DFT results

Sr3Rh2Ga9 [Immm]; DFT (r2SCAN); stiffness matrix element C11: 141 GPa; stiffness matrix element C12: 35.8 GPa; stiffness matrix element C13: 48.2 GPa; stiffness matrix element C22: 51.4 GPa; stiffness matrix element C23: 27.0 GPa; stiffness matrix element C33: 148 GPa
CrV3O9 [C2/c]; r²SCAN+U; stiffness matrix element C44: 21.5 GPa; stiffness matrix element C55: 43.5 GPa; stiffness matrix element C66: 42.2 GPa; stiffness matrix element C15: -6.8 GPa; stiffness matrix element C25: 6.8 GPa; stiffness matrix element C35: 8.3 GPa
NH4ZnBP2O8 [P-1]; DFT (r2SCAN); stiffness matrix element C24: -4.0 GPa; stiffness matrix element C25: 2.1 GPa; stiffness matrix element C26: 0.6 GPa; stiffness matrix element C34: -5.1 GPa; stiffness matrix element C35: -7.1 GPa; stiffness matrix element C36: 4.0 GPa
AuSbTe [P21/c]; r²SCAN+rVV10; stiffness matrix element C46: -6.9 GPa